Simulation summary

[HSE] Cu2C2N2TeS (Pm): calculated band gap = 2.68 eV
[N12-SX] high-pressure UO3, W substituting for U (W_U), 1 in 8: calculated largest gap near EF = 4.084 eV, calculated energy gap between occupied and unoccupied states = 4.084 eV [experiment: undoped UO3 (phase not stated): band gap = 2.3 eV]